| Formula | Symmetry | Case | Theory | Result |
|---|---|---|---|---|
| tetragonal ordered Mg<sub>2.5</sub>Zn<sub>0.5</sub>Ag<sub>2</sub> | P4/mmm, tetragonal | - | r2SCAN | lattice constant a 3.337 Å; lattice constant c 16.08 Å; density 5.735 g/cm³; mean distance to the nearest neighbour 2.851 Å; shortest distance between two atoms 2.845 Å |
| triclinic Sn<sub>3</sub>AsTe<sub>2</sub> | P-1, triclinic | Se-for-Te substitution, 1 in every 12 substituted | PBEsol | lattice constant a 6.018 Å; lattice constant b 7.524 Å; lattice constant c 8.500 Å; mean distance from the doped site to its 6 nearest neighbours 3.028 Å; change in volume per atom -0.840 % |
| orthorhombic Ti<sub>8</sub>Ta<sub>8</sub>C<sub>15</sub>N | Fmm2, orthorhombic | - | r2SCAN | lattice constant a 8.783 Å; lattice constant b 8.787 Å; lattice constant c 17.60 Å |
| orthorhombic UWC<sub>2</sub> | Pnma, orthorhombic | Re-for-W substitution, doped with 25% rhenium | r2SCAN | lattice constant a 5.621 Å; lattice constant b 3.200 Å; lattice constant c 11.03 Å; mean distance from the doped site to its 5 nearest neighbours 2.147 Å; change in volume per atom -0.758 % |